hexagonal CsTi3Sb4Te (P6/mmm, no. 191) by r2SCAN+rVV10 → formation energy -0.58 eV/atom
triclinic titanium pyrophosphate (P-1, no. 2) by r2SCAN+rVV10 → formation energy -2.73 eV/atom
triclinic MgGeV2O8 (P1, no. 1) by hybrid DFT (HSE06) → formation energy -2.31 eV/atom
orthorhombic Sc3FeC4 (Immm, no. 71), spin-restricted by DFT (r2SCAN) → formation energy -0.48 eV/atom
Bi2ThHfO7 (Cmcm) by DFT (PBEsol) → formation energy -2.56 eV/atom
tetragonal Ca9ReO9 (P4/nmm, no. 129) by DFT (PBEsol) → formation energy -2.81 eV/atom
Ca7CuZn8O16 (Pmn21) by r2SCANh → formation energy -2.23 eV/atom
rhombohedral Mg2V5B12 (R-3m, no. 166) by DFT (PBEsol) → formation energy -0.64 eV/atom
hexagonal Ti4Au2SiN2 (P63/mmc, no. 194) by DFT (r2SCAN) → formation energy -1.14 eV/atom
rhombohedral Sc6WO12 (R-3, no. 148) by DFT (r2SCAN) → formation energy -3.56 eV/atom [measured: formation enthalpy -6577.2 kJ/mol]
orthorhombic CsCuTiSeS2 (Cmc21, no. 36) by r2SCAN+rVV10 → formation energy -1.28 eV/atom
CrNb4V2SiO20 (P2) by r2SCAN+rVV10 → formation energy -2.66 eV/atom